Computed values

With r2SCAN, we obtain for monoclinic ReBa2RbN4 [#4] a C46 of -4.7 GPa.
With r2SCAN+U+rVV10, we obtain for triclinic C12H22Cl2CoN2O12 [#2] a NN Co–O separation of 2.08 Å.
Calculations on CsCl-type RuPu with r2SCAN yield a modulus of rigidity (G) of 21.5 GPa, a Young's modulus E of 61.0 GPa, a Poisson ratio of 0.42, a theoretical density of 14.6 g/cm^3, a hydrostatic bulk modulus of 126 GPa and a universal anisotropic index of 0.51. In experiments on it, the density is 14.87 g/cm³ (CsCl type, X-ray density).
Calculations on trigonal Al3Be8Tc [#156] with r2SCAN yield a calculated bandgap energy of 0.00 eV.